Formula	Space group	Case	Functional	Remark	Result
thorium nitride chloride	R-3m	-	r2SCAN+rVV10	-	D_calc 7.08 g/cm³; E_hull (compound itself excluded from the hull) 73 meV per atom; cohesive energy 6.59 eV atom⁻¹
lithium-doped ZnO with a dopant concentration of 10^18.5 cm⁻³, grown at 1300 °C with anion share 1 and a hydrogen partial pressure of 10^0 bar	-	-	VASP (PBEsol with hybrid band edges)	hydrogen from H2 or its compound with the anion, whichever gives it the lower chemical potential	acceptor binding energy 0.400 eV
PrPt3	Pm-3m	-	DFT (r2SCAN)	-	E_form -0.9 eV atom⁻¹
Ti4Cd5N3	R3m	-	DFT (r2SCAN)	-	surface energy weighted by Wulff facet area fractions 0.66 J/m2; fraction of the Wulff shape covered by the predominant {hkl} family 57 %; flatness of the equilibrium crystal shape 2.87; elongation of the Wulff polyhedron 1; Wulff shape sphericity Ψ 0.71; E_f of a 5 nm nanoparticle -0.917 eV atom⁻¹
LaCoGe	P4/nmm	-	r2SCAN+rVV10	-	E_form -0.6 eV atom⁻¹
SrPbO2F2	P-4m2	-	DFT (r2SCAN)	-	cell volume per atom 15 A^3/atom
strained H/Ge2/CH₃ (ε = +2.2%, sheet electron density n_s = 7.5×10¹² cm⁻²)	-	-	DFT (r2SCAN)	-	Stark shift of E_g -19 meV; applied gate voltage 1.13 V; t_CET 2.19 nm
Nb2V2N5	C2/m	-	DFT (r2SCAN)	-	net spin moment 0.0 μB per atom
sodium hexafluorohafnate	P-1	-	DFT (r2SCAN)	-	cell volume per atom 13 A^3/atom
Rh2PbGe	Pmmn	(001) surface	RPBE	-	RPBE adsorption energy of H 0.02 eV; CH3 adsorption energy (RPBE) 1.24 eV; H adsorption energy minus CH3 adsorption energy (RPBE) -1.22 eV
LaRh3	R-3m	-	DFT (r2SCAN)	-	E_form -0.5 eV atom⁻¹
Cu2O, doped with 10^15.1 cm⁻³ K, grown at 880 °C with anion share 0	-	-	our DFT code (r2SCAN)	-	log10 of the hole concentration in cm⁻³ 20.26; acceptor binding energy 0.145 eV; log10 of the compensating charge density in cm⁻³ 16.11